First-principles data

PET-OMat-S (machine-learned potential) gives TaPtGe (P2_1/m, No. 11) (using the VPtGe cell parameters) (remark: without LO-TO splitting) a highest Γ-point phonon frequency of 271 cm^-1.
DFT-PBEsol predicts that B2AsBi (P-4m2, No. 115) (remark: without LO-TO splitting) has a highest Γ-point phonon frequency of 633 cm^-1.
DFT-PBEsol predicts that AgBi3S6 (P-1, No. 2) (+1.6% uniaxial deformation along [010], cell otherwise fixed) (remark: without LO-TO splitting) has a highest Γ-point phonon frequency of 318 cm^-1.
DFT-r2SCAN gives ordered Al0.4In0.2Ga0.4As (Cm, No. 8) (under biaxial strain of -2.4% in the (010) plane) (remark: without LO-TO splitting) a highest Γ-point phonon frequency of 378 cm^-1.
PET-OMat-S (machine-learned potential) predicts that MnCoF6 (R-3, No. 148) (remark: not the ground state; without LO-TO splitting) has a highest Γ-point phonon frequency of 561 cm^-1.
DFT-PBEsol gives ZrMo2Si6 (C222) (remark: without LO-TO splitting) a highest Γ-point phonon frequency of 412 cm^-1.
DFT-PBEsol gives In2GaAs3 (P3m1, No. 156) (remark: without LO-TO splitting) a highest Γ-point phonon frequency of 252 cm^-1.
DFT-PBEsol gives ordered Sr0.25Ca0.75S (R-3m, No. 166) (remark: without LO-TO splitting) a highest Γ-point phonon frequency of 322 cm^-1.
DFT-PBEsol predicts that HfMoSi2C4 (P3m1, No. 156) (under biaxial strain of -2% in the (0001) plane) (remark: without LO-TO splitting) has a highest Γ-point phonon frequency of 888 cm^-1.
DFT-PBEsol predicts that Ir2PtCuAl4 (C222, No. 21) (remark: without LO-TO splitting) has a highest Γ-point phonon frequency of 478 cm^-1.
DFT-r2SCAN predicts that Cu2ZrP2 (P-3m1, No. 164) (+4.5% uniaxial deformation along [0001], cell otherwise fixed) (remark: without LO-TO splitting) has a highest Γ-point phonon frequency of 318 cm^-1.
BLYP predicts that TiAsH (F-43m, No. 216) (remark: without LO-TO splitting) has a highest Γ-point phonon frequency of 295 cm^-1.